{"formula": "Ba3GeS5", "sg": "I4/mcm, no. 140", "xc": "r2SCAN+rVV10", "slope of Eg versus pressure [meV/GPa]": -4.2, "calculated change in band gap per unit volumetric strain [eV]": 0.18, "calculated volume deformation potential of the minimum direct band gap [eV]": 0.18, "hydrostatic bulk modulus [GPa]": 43.8}